Simulation summary

Crystal & Space group & System & Functional & Density of states within about 0.4 eV of the Fermi energy [states/eV per atom] \\
\hline
titanium & P6/mmm & substitutional strontium atom (Sr_Ti) (11-fold site), substitution level 1/36 & hybrid DFT (HSE06) & 0.642 \\
Ni2HfGe2 & P4/nmm & neutral nickel vacancy defect (Vac_Ni) (4-fold site), 40-atom simulation cell & rev-vdW-DF2 & 0.439 \\